Q: What does SevenNet-l3i5 (machine-learned potential) give for the neutral W self-interstitial (Wᵢ) in ordered NbW₀.₅Mo₀.₅Se₄ in Pmm2, No. 25 (24-atom supercell, referenced to the pure elements) (remark: doubtful: it includes the strain energy of another functional's geometry)?
A: The formation energy E_f is 1.53 eV.

Task: estimate the MACE-MPA-0 (machine-learned potential) result for a neutral Cu interstitial in chalcopyrite CuGaSe2 in I-42d (32-atom cell, from the pure elements).
Answer: formation energy E_f 1.25 eV

Task: estimate the SevenNet-l3i5 (machine-learned potential) result for a neutral As-on-Cd antisite in SrCdZnAs2 in P3m1 (45-atom cell, from the pure elements).
Answer: formation energy E_f 0.91 eV

Task: estimate the r2SCAN meta-GGA result for the neutral N vacancy (VN) (site 3 of 8) in SnGeSiN₄ in Pm, No. 6 (28-atom supercell, referenced to the pure elements) (remark: doubtful: it includes the strain energy of another functional's geometry).
Answer: formation energy E_f 5.35 eV

Q: What does r2SCAN meta-GGA give for the neutral Zr vacancy (VZr) in Li₂ZrN₂ in P3̄m1, No. 164 (45-atom supercell, referenced to the pure elements) (remark: doubtful: it includes the strain energy of another functional's geometry)?
A: The formation energy E_f is 11.83 eV.

Task: estimate the SevenNet-0 (machine-learned potential) result for a neutral C interstitial defect (Cᵢ) in delta-MoN in P6₃mc, No. 186 (32-atom supercell, N-rich conditions).
Answer: formation energy E_f 3.51 eV

Q: What does r2SCAN+rVV10 give for the neutral Ge vacancy (VGe) (site 4 of 5) in ordered Ge₀.₆₂₅Si₀.₃₇₅ in P1, No. 1 (32-atom supercell, Si-rich conditions) (remark: doubtful: it includes the strain energy of another functional's geometry)?
A: The formation energy E_f is 3.62 eV.

Task: estimate the PET-OMat-S+D3(BJ) (machine-learned potential) result for the neutral As vacancy (VAs) (site 6 of 6) in ordered Ga₀.₅Al₀.₅As in Cm, No. 8 (36-atom supercell, referenced to the pure elements).
Answer: formation energy E_f 3.15 eV

Q: What does DFT (PBE) give for a neutral Ti-on-Ni antisite (next to 12 Al) in Ti2TaNi2Al11 in P4mm (32-atom cell, from the pure elements)?
A: The formation energy E_f is 0.51 eV.

Q: What does DFT (PBEsol) give for a neutral Cu interstitial defect (Cuᵢ) in Pb₂SnI₆ in P3̄m1, No. 164 (36-atom supercell, referenced to the pure elements) (remark: doubtful: it includes the strain energy of another functional's geometry)?
A: The formation energy E_f is 1.82 eV.

Task: estimate the r2SCAN meta-GGA result for the neutral Zn vacancy (VZn) (site 4 of 4) in MgZn₂O₃ in P3m1, No. 156 (36-atom supercell, referenced to the pure elements).
Answer: formation energy E_f 6.10 eV

Q: What does MACE-MPA-0 (machine-learned potential) give for a neutral H interstitial defect (Hᵢ) in ordered Hf₀.₂₅Zr₀.₂₅Ti₀.₅O₂ in Pm, No. 6 (24-atom supercell, referenced to the pure elements)?
A: The formation energy E_f is -0.13 eV.

Q: What does r2SCAN meta-GGA give for the neutral S vacancy (VS) in CoNi₂S₄ in I4₁/amd, No. 141 (28-atom supercell, referenced to the pure elements) (remark: doubtful: it includes the strain energy of another functional's geometry)?
A: The formation energy E_f is 2.16 eV.

Q: What does DFT (PBE) give for the neutral Sn vacancy (VSn) (site 2 of 3) in GeSiCSn in P3m1, No. 156 (36-atom supercell, referenced to the pure elements) (remark: doubtful: it includes the strain energy of another functional's geometry)?
A: The formation energy E_f is -2.37 eV.

Q: What does PET-MAD-S 1.6 (machine-learned potential) give for a neutral Mg vacancy (3-fold site) in Mg2Sn2As3 in R3m (28-atom cell, from the pure elements)?
A: The formation energy E_f is 1.25 eV.

Q: What does BLYP give for the neutral Sn vacancy (VSn) (site 2 of 2) in AuCu₂Sn in Amm2, No. 38 (32-atom supercell, referenced to the pure elements) (remark: doubtful: it includes the strain energy of another functional's geometry)?
A: The formation energy E_f is -0.90 eV.